{"formula": "Au1 Cu2 In3", "sg": "P3̄m1", "xc": "GGA-PBE", "calculated VBM–CBM gap [eV]": 0.00}
{"formula": "1T-platinum diselenide", "sg": "P3̄m1", "case": "+2.4% uniaxial strain along [1-100], other dimensions held", "xc": "r²SCAN+D3(BJ)-ATM", "remark": "doubtful: it relaxed to a cell whose proportions differ from the given one's by over 8%", "calculated VBM–CBM gap [eV]": 0.00, "measured": "PtSe2 (1T, P-3m1): band gap = 0.62 eV (film, bilayer, scanning tunneling spectroscopy)"}
{"formula": "As4 B2 Ba3", "sg": "P2₁2₁2₁", "case": "at 2 GPa", "xc": "GGA-PBEsol", "calculated VBM–CBM gap [eV]": 1.10}
{"formula": "Mg1 Te2 Zn1", "sg": "P4̄m2", "xc": "HSE06@PBE", "calculated VBM–CBM gap [eV]": 2.41}
{"formula": "Cr1 O4 Se1", "sg": "C2/c", "case": "on the lattice of PdSeO4", "xc": "TPSS", "calculated VBM–CBM gap [eV]": 0.84}
{"formula": "Fe2 Ni4 Pd1 Pt1", "sg": "Amm2", "case": "-1.5% uniaxial strain along [001]", "xc": "GGA-PBEsol", "calculated VBM–CBM gap [eV]": 0.00}
{"formula": "Y2GeMoS8", "sg": "I-4m2", "case": "-2% biaxial strain in the (001) plane", "xc": "GGA-PBE", "calculated VBM–CBM gap [eV]": 0.65}
{"formula": "Li1 Sn1 Sr1", "sg": "P6₃/mmc", "case": "+1.5% biaxial strain in the (0001) plane", "xc": "GGA-PBEsol", "calculated VBM–CBM gap [eV]": 0.00}
{"formula": "Al2 As5 B2 Ga1", "sg": "Imm2", "xc": "HSE06 hybrid DFT", "calculated VBM–CBM gap [eV]": 1.14}
{"formula": "Al6 As3 P2 Sb1", "sg": "Cm", "case": "+0.8% uniaxial strain along [001]", "xc": "HSE06 hybrid DFT", "calculated VBM–CBM gap [eV]": 2.09}
{"formula": "Al1 Ga1 In4 Se6", "case": "sheet", "xc": "HSE06@PBE", "calculated VBM–CBM gap [eV]": 2.54}
{"formula": "barium metaplumbate (BaPbO₃)", "sg": "Imma", "case": "+1% uniaxial strain along [100]", "xc": "HSE06@PBE", "remark": "doubtful: the k-points may have missed a band edge, or a crossing of bands", "calculated VBM–CBM gap [eV]": 0.46}
{"formula": "Ge1 Hf1 O8 Si1 Zr1", "sg": "I4̄", "case": "+2.25% uniaxial strain along [100]", "xc": "r2SCAN meta-GGA", "calculated VBM–CBM gap [eV]": 4.46}
{"formula": "MgZnCu", "sg": "Imma", "xc": "PBE+D3(BJ)", "calculated VBM–CBM gap [eV]": 0.00}
{"formula": "HgZnCl4", "case": "sheet, +3% uniaxial strain in its plane, at right angles to a shortest lattice vector, other dimensions held", "xc": "HSE06@PBE", "calculated VBM–CBM gap [eV]": 3.82}
{"formula": "Bi1 S1 Sb1 Te2", "case": "sheet, -0.5% biaxial strain in its plane", "xc": "revPBE", "calculated VBM–CBM gap [eV]": 0.90}